Simulation summary

- second intermediate in the aqueous cleavage of the Hf-N bond of Hf(NH2)3-NHHf(NH2)3 (a cluster model of a nitrogen-rich nitride of Hf) by H2O2 (keeping its O-O bond), 3 further explicit waters, etchant at 1 mol/L, a path on which the metal first binds the new group; at this point: with the bond whole and a new group other than water on the metal: B3LYP-D4/C-PCM d(Hf–N) for the bond to the leaving group 2.319 angstrom
- splitting of Al(CH$_3$)$_2$Br* into Al(CH$_3$)Br* and CH$_3$* on Al-terminated γ-TiAl(110): harmonic transition-state theory on r2SCAN+rVV10//rev-vdW-DF2 (remark: the same calculation in rev-vdW-DF2 missed its lab check on barriers; the saddle has no imaginary mode on a rigid slab; the slab's lower magnetic state isn't used) log10(k$_1$/s⁻¹), forward step, T = 200 °C 12.3, log10(k$_1$/s⁻¹), forward step, T = 300 °C 12.3, log10(k$_1$/s⁻¹), forward step, T = 400 °C 12.3, log10 of the site-normalized backward rate constant in s⁻¹ at unit coverages, 300 °C 11.7, log₁₀ of the surface reaction probability per collision from the gas phase at 300 °C 0.0
- SiHCl$_3$(ads) on a-SiO$_2$, Si-CH$_3$ site density 4.1 /nm², molecular adsorption, coverage 0.69 nm⁻²: r2SCAN+rVV10 (remark: one small patch, and a learned potential made the glass) net QTAIM charge of the adsorbate 0.01 e, shift in the local vacuum level above the surface upon adsorption 0.12 eV
- SO$_2$Cl$_2$ adsorbed on the hydroxylated α-Al$_2$O$_3$ (0001) surface (15.3 bridging OH nm⁻²), molecular adsorption, coverage 0.73 nm⁻²: rev-vdW-DF2//r2SCAN+rVV10 (remark: not checked against measurements) ΔE$_{ads}$ (negative means binding) -0.42 eV
- elementary step cyclo[CH(SiH)CHCHCHCH]_ads → cyclo[CH(Si)CHCHCHCH]_ads + H_ads at the Si-terminated CoSi$_2$(111) surface: r2SCAN+rVV10//rev-vdW-DF2 (remark: not checked against measurements) reaction energy at infinite separation of the adsorbed species -0.39 eV
- the gas-phase dissociative electron attachment e⁻ + ZnMe(NEt2) → Zn(NEt2)⁻ + CH3: PBE0-D3(BJ)//ωB97X-D3(BJ) (remark: not checked against measurements) thermodynamic energy threshold E$_{thr}$ at 0 K 1.92 eV
- bixbyite Y$_2$O$_3$, point defect B$_\text{O}$: r2SCAN meta-GGA (remark: may be far off, from a poor partition) boron Bader net charge at a total defect charge of +5 2.41 e, boron Bader net charge at a total defect charge of +4 2.41 e, boron Bader net charge at a total defect charge of +3 0.99 e, boron Bader net charge at a total defect charge of +2 0.95 e, boron Bader net charge at a total defect charge of 0 -0.77 e, boron Bader net charge at a total defect charge of -1 -1.28 e
- ZnO (space group P6_3mc) doped with 8.8×10²⁰ cm⁻³ of Ga replacing 2.08% of the Zn atoms, neutral dopants in a periodic supercell, undoped r2SCAN lattice parameters, without SOC: LAK on r2SCAN geometries (remark: not checked against measurements) scattering potential of the dopant for conduction electrons (product of cell volume and r.m.s. matrix element, wave vector change 0.60 Å⁻¹, 1.05 eV from the band edge) 43 eV Å³
- cleavage of hydrogen from surface-bound CH$_3$CH$_2$CH$_3$, with CH$_3$CH$_2$CH$_2$ and H both staying adsorbed, on tetragonal MoSi$_2$(112) terminated by silicon: r2SCAN+rVV10//rev-vdW-DF2 (remark: not checked against measurements) reaction energy at infinite separation of the adsorbed species -0.91 eV
- atomic Cl coadsorbed with 16.5 preadsorbed Si atoms per nm² on Ir(111), slab area 1.03 × 10⁻¹⁴ cm² per cell: optB88-vdW//rev-vdW-DF2 (remark: the same calculation in rev-vdW-DF2 missed its lab check on clean surfaces; the layer has a lower arrangement that the search missed; the layer is metastable) binding energy to the surface (negative if bound) -3.80 eV, adsorption energy penalty vs. the clean surface (positive = weaker binding) -0.68 eV
- ZrO$_2$:Sc (Pca2₁, 6.25% cation-site substitution, 1.56% of O sites vacant for charge balance), (111) film with ε$_{xx}$ = ε$_{yy}$ = +1% in the film plane, one Zr$_{30}$Sc$_2$O$_{63}$ SQS supercell, homogeneous reversal, former spacer layers carrying the polarization afterwards and former polar layers acting as spacers: DFT (PBEsol) (remark: the same calculation in r2SCAN+rVV10 missed its lab check; real films switch at far lower fields) intrinsic coercive field for forward switching, from the steepest slope of the energy path 7.5 MV/cm, intrinsic coercive field from the maximum slope of the switching path, backward 6.3 MV/cm
- wurtzite Al$_{0.75}$Sc$_{0.25}$N containing 8.33 at.% boron relative to total cations, (0001) epitaxial film, biaxial strain of -1%, alloy modelled by one Al$_{32}$Sc$_{12}$B$_4$N$_{48}$ SQS, spatially uniform P reversal passing through hexagonal BN-like layers: DFT-LDA (remark: the same calculation in r2SCAN+rVV10 missed its lab check; real films switch at far lower fields) intrinsic coercive field for forward switching, from the steepest slope of the energy path 22.1 MV/cm, intrinsic coercive field from the maximum slope of the switching path, backward 23.0 MV/cm